Q: What does ωB97X-D3(BJ) give for the RC for gas-phase oxidative addition of CH3OH at Rh(Me-amd)(CO)2 (→ RhH(Me-amd)(CH3O)(CO)2) (singlet; Me-amd: N,N'-dimethylacetamidinate)?
A: The O-H internuclear distance for the bond broken in going from reactants to products is 0.97 Å, the Mayer bond order of the O–H bond broken in the reaction is 0.93, the Rh-O bond distance (bond that forms during the reaction) is 3.30 Å, the Mayer bond order (MBO) of the Rh–O bond created during the reaction is 0.03, the Rh-H bond distance (bond that forms during the reaction) is 2.38 Å and the Mayer bond order (MBO) of the Rh–H bond created during the reaction is 0.05.

Q: What does ωB97X-D3(BJ) give for the gas-phase oxidative addition IrCp + H2O → IrHCp(OH)?
A: The r_O–H (broken bond, product geometry) is 2.43 Å, the MBO(O···H) for the cleaved bond in the product is 0.00, the length of the newly formed Ir–O bond in the product is 1.92 Å, the Mayer bond order between the newly bonded Ir and O atoms in the product is 1.01, the length of the newly formed Ir–H bond in the product is 1.60 Å and the Mayer bond order between the newly bonded Ir and H atoms in the product is 0.95.

Q: What does ωB97X-D3(BJ) give for the gas-phase oxidative addition IrCl3 + CH3OH → IrH(CH3O)Cl3?
A: The r_O–H (broken bond, product geometry) is 2.48 Å, the MBO(O···H) for the cleaved bond in the product is 0.02, the length of the newly formed Ir–O bond in the product is 1.87 Å, the Mayer bond order between the newly bonded Ir and O atoms in the product is 1.03, the length of the newly formed Ir–H bond in the product is 1.53 Å and the Mayer bond order between the newly bonded Ir and H atoms in the product is 0.93.

Task: estimate the ωB97X-D3(BJ) result for the transition state for the oxidative addition reaction Mo(CH2CHCHCH2)2 + H2O → MoH(CH2CHCHCH2)2(OH) in the gas phase (along the triplet reaction coordinate).
Answer: breaking O–H bond length 1.66 Å, Mayer bond order for the O-H bond being cleaved 0.26, length of the forming Mo–O bond 2.09 Å, Mo–O Mayer bond order (forming bond) 0.63, length of the forming Mo–H bond 1.81 Å and Mo–H Mayer bond order (forming bond) 0.58